tetragonal Pd$_{4}$NiPt$_{4}$ in I4/mmm / HISS (remark: doubtful) / formation energy referenced to the I4/mmm phases of Pd$_{4}$Ni$_{5}$ and Pd$_{4}$Pt$_{5}$ -108.3 meV/atom